DFT results

When ZrSnS4 in C2/m is calculated with r2SCAN+D3(BJ), the mean atomic volume is 23.1 A^3/atom. When Mn2NiPdAl4 in Pmmm (+1.5% biaxial strain in the (001) plane) is calculated with DFT (PBEsol), the net spin moment is 0.52 μB/atom. When Ni4AuIn in C2/m (keeping the Pd4AuIn lattice) is calculated with r2SCAN meta-GGA, the net spin moment is 0.37 μB/atom. When Ta3WB3 in R3m (+2.25% uniaxial strain along [0001]) is calculated with r2SCAN meta-GGA, the average transverse strain is -0.687 %. We ran r2SCAN meta-GGA on Co5Al3 in P3m1 (remark: doubtful) and found that its mean atomic volume is 12.1 A^3/atom. When LaAlSiO in P6_3mc (P = 7.5 GPa) is calculated with PET-OMat-S+D3(BJ) (machine-learned potential), the mean atomic volume is 17.9 A^3/atom. When SnMoS4 in Pmma is calculated with MS2, the N(E) within ~0.4 eV of EF is 0.309 states/eV per atom. When Ca2Fe2Sn2C in C2/m is calculated with r2SCAN meta-GGA, the theoretical band gap is 0.00 eV. When vacancy-ordered double perovskite Rb2PtCl6 ((001) plane strained biaxially by -0.5%) is calculated with MS-PBEl (remark: doubtful), the hole effective mass mh* harmonically averaged over directions is 2.781 m0. When CoNi2Rh3Al6 in Pm is calculated with DFT (PBEsol), the net spin moment is 0.01 μB/atom. We ran HSE06 hybrid DFT on ordered CoMoSi1.5Ge0.5 in P4mm and found that its mean atomic volume is 12.3 A^3/atom. When Cd2TaN3 in C2/m is calculated with PET-OMAD-S (machine-learned potential), the mean atomic volume is 12.3 A^3/atom.